First-principles data

the asymmetric 35° grain boundary (4 -7 7)/(-8 -3 3) in D022 Al3Ti was studied in RPBE (remark: not checked against measurements), where its grain boundary energy equals 1.3 J/m².
the asymmetric 24.2° tilt grain boundary about [0001], (8 -9 1 0)/(2 -1 -1 0) in hcp Ru was studied in r2SCAN (remark: not checked against measurements), where its grain boundary energy equals 2.04 J/m².
Within PBEsol, the Σ11 (113)[1-10] symmetric tilt grain boundary in rock-salt HfN (remark: not checked against measurements) is found to have a grain boundary energy of 2.120 J/m².
the (111)[1-10] symmetric tilt grain boundary in C11b WSi2 was studied in PBEsol (remark: not checked against measurements), where its grain boundary energy equals 2.006 J/m².
Within PBEsol, the Σ21 (4-21)[11-2] symmetric tilt grain boundary in diamond-cubic Si (remark: not checked against measurements) is found to have a grain boundary energy of 0.666 J/m².
Within PBEsol, the Σ29 (423)[11-2] symmetric tilt grain boundary in fluorite CoSi2 (remark: not checked against measurements; may include another fault beside the boundary; a lower structure may exist) is found to have a grain boundary energy of 1.266 J/m².
the asymmetric 52.2° grain boundary (3 -4 0)/(2 -11 10) (Σ75) in CsCl-type RhAl was studied in r2SCAN (remark: not checked against measurements), where its grain boundary energy equals 1.72 J/m².
Within r2SCAN, the Σ51 (551)[1-10] symmetric tilt grain boundary in rock-salt ZrN (remark: not checked against measurements) is found to have a grain boundary energy of 1.969 J/m² and an excess volume per area of 0.42 Å.
the (31-41) twin in hcp Ti was studied in RPBE (remark: the same calculation in r2SCAN missed its lab check; may depend on the cell's size; the boundary is a wide layer), where its grain boundary energy equals 0.579 J/m².
the Σ75 (7-51)[11-2] symmetric tilt grain boundary in fcc Cu was studied in PBEsol (remark: the same calculation in r2SCAN missed its lab check), where its grain boundary energy equals 0.738 J/m².
the Σ53 (720)[001] symmetric tilt grain boundary in fcc Rh was studied in RPBE (remark: the same calculation in r2SCAN missed its lab check), where its grain boundary energy equals 1.507 J/m².
the (001) TB in monoclinic HfO₂ was studied in PBEsol (remark: not checked against measurements; may depend on the cell's size), where its grain boundary energy equals 0.518 J/m².
a Σ = 13 (320) symmetrical tilt boundary about [001] in b.c.c. tungsten was studied in PBEsol (remark: the same calculation in r2SCAN missed its lab check), where its grain boundary energy equals 2.433 J/m².
the (32-53) twin boundary of WC (WC structure) was studied in PBEsol (remark: not checked against measurements), where its grain boundary energy equals 4.001 J/m².
Within r2SCAN, the 59° asymmetrical (-9 3 4)//(7 -1 -16) boundary in C11b-structured MoSi₂ (remark: not checked against measurements) is found to have a grain boundary energy of 2.32 J/m².
Within r2SCAN, the (10-15)[1-210] symmetric tilt grain boundary of hcp Re (remark: this method missed its lab check; may depend on the cell's size) is found to have a grain boundary energy of 1.62 J/m² and an excess volume per area of 0.08 Å.
Within r2SCAN, the asymmetric 48.2° grain boundary (5 -7 1)/(-1 -1 1) (Σ15) in fluorite AuAl2 (remark: not checked against measurements) is found to have a grain boundary energy of 0.95 J/m².
the Σ49 (853)[-111] symmetric tilt grain boundary in bcc Mo was studied in RPBE (remark: the same calculation in r2SCAN missed its lab check), where its grain boundary energy equals 1.756 J/m².
Within r2SCAN, the Σ5 (310)[001] symmetric tilt grain boundary in fcc Ir (remark: this method missed its lab check) is found to have a grain boundary energy of 1.660 J/m² and an excess volume per area of 0.40 Å.
Within r2SCAN, the Σ31 (7-32)[11-2] symmetric tilt grain boundary in CsCl-type NiAl (remark: not checked against measurements; a lower structure may exist) is found to have a grain boundary energy of 1.281 J/m² and an excess volume per area of 0.34 Å.
Within r2SCAN, the Σ59 (7-13)[11-2] symmetric tilt grain boundary in diamond-cubic Ge (remark: not checked against measurements) is found to have a grain boundary energy of 0.643 J/m² and an excess volume per area of 0.07 Å.
Within r2SCAN, the (21-33) twin boundary in hexagonal close-packed zirconium (remark: this method missed its lab check; may depend on the cell's size) is found to have a grain boundary energy of 0.67 J/m² and an excess volume per area of 0.15 Å.
the Σ7 (321)[-111] symmetric tilt grain boundary in bcc Ta was studied in PBEsol (remark: the same calculation in r2SCAN missed its lab check), where its grain boundary energy equals 1.263 J/m².
the Σ5 (430)/(100)[001] asymmetric tilt grain boundary in diamond-cubic C was studied in r2SCAN (remark: not checked against measurements), where its grain boundary energy equals 2.986 J/m² and its excess volume per area equals 0.11 Å.